Task: estimate the transition-state theory on rev-vdW-DF2//r2SCAN+rVV10 (no better than guessing on published processes) result for the initial uptake of tricarbonyl(trimethylenemethane)ruthenium after the inhibitor butanal (100 Pa; a full layer wherever it stays) on clean Mo(110) compared with amorphous SiO$_{2}$ with an OH density of 4.1 nm⁻² (precursor partial pressure 10 Pa) (remark: this method missed its lab check on sticking probabilities; first steps on ideal surfaces, not a film's selectivity; one patch of a glass that a learned potential made; the limits are for a further step that takes 1 s or no time; the reference surface relaxed to a lower form; the slab has a lower form; this approach missed its lab check on selectivity; uptake on Mo(110) may be too high).
Answer: lower limit of log10 of the uptake-rate ratio Mo(110)/SiO$_{2}$ at 250 °C -27.3, lower limit of log10 of the uptake-rate ratio Mo(110)/SiO$_{2}$ at 350 °C -23.1, orders of magnitude by which uptake on Mo(110) is faster than on SiO$_{2}$ at 250 °C, upper limit -24.9 and orders of magnitude by which uptake on Mo(110) is faster than on SiO$_{2}$ at 350 °C, upper limit -19.1